First-principles data

At the HISS level, interstitial Si near the interface of HfO2/SiO2 on Si(001) (2.6 Å into the amorphous SiO2 from interface 1, the upper (001) face of Si against SiO2, bonded to 2 O at charge +2, bonded to 1 O + 2 Si at charge -2) (remark: one site in one model; includes a wider rearrangement of the stack; the defect moves or rebonds away from this site; the same calculation in HSE06 missed its lab check) shows a transition level above valence band of Si (0/-1) of 1.28 eV.